Computed values

With DFT-HSE06, we obtain for In$_2$AlGaSe$_4$ (space group Cm, No. 8) a calculated direct band gap of 1.676 eV.
Calculations on hexagonal GaIn$_2$AlO$_6$ (space group P-6m2) (constrained to the ScIn$_2$GaO$_6$ lattice) with DFT-PBEsol yield a calculated direct band gap of 1.522 eV.
Calculations on cubic ordered Mg$_{0.25}$Cd$_{0.75}$S (space group P-43m) with DD-r²SCANH yield a calculated direct band gap of 3.325 eV.
With rMS-RPBEl, we obtain for orthorhombic TaAu$_3$Se$_2$Te$_2$ (space group Cmm2) a calculated direct band gap of 1.246 eV.
With DFT-PBEsol, we obtain for SrLaZnNbO6 (space group P1) (on the lattice of BaLaZnNbO6) a calculated direct band gap of 3.337 eV.
With DFT-HSE06, we obtain for monoclinic Cu$_2$MgGeTe$_3$Se (space group Cm) a calculated direct band gap of 1.015 eV and a hole conductivity effective mass (directional harmonic mean) of 0.278 m₀.
Calculations on tetragonal Li$_2$Te (space group P4/nmm) with DFT-HSE06 yield a calculated direct band gap of 3.098 eV.
Calculations on rhombohedral ZnBeSe$_2$ (space group R3m) (+2% strain applied along the [0001] axis) with DFT-HSE06 yield a calculated direct band gap of 3.233 eV.
With sX-LDA, we obtain for NaBaAs (space group P63/mmc) (remark: doubtful: the gap is so narrow that the bands may be crossed or inverted) a calculated direct band gap of 0.059 eV.
Calculations on CsScGeBr3Cl3 (space group P1) with LC-ωPBE yield a calculated direct band gap of 9.184 eV.
Calculations on ScAlN2 (space group P3m1) (-1% biaxial strain in the (11-20) plane) with RS-DDH yield a calculated direct band gap of 4.661 eV.
With sX-LDA, we obtain for TeO3 (space group R-3c) (at 6 GPa) a calculated direct band gap of 3.127 eV.
Calculations on Sn2O3 (space group P21/c) (-2.25% biaxial strain in the (001) plane) with DFT-HSE06 yield a calculated direct band gap of 2.320 eV.
When unstrained C (diamond, Fd-3m) is measured, the smallest direct gap is 7.3 eV. With DD-r²SCANH, we obtain for cubic C (space group Fd-3m) (+1.2% strain applied along the [111] axis) a calculated direct band gap of 6.923 eV.
Calculations on B3P2Sb (space group Imm2) (at 4 GPa) with DFT-HSE06 yield a calculated direct band gap of 1.407 eV.
With DFT-HSE06, we obtain for tetragonal GaCaSr$_2$N$_3$ (space group P4/mmm) (sheared by +5.4% between the [110] and [001] axes) a calculated direct band gap of 0.423 eV, a strain energy per atom of 4.974 meV per atom and a σ$_{shear}$ of 1.610 GPa.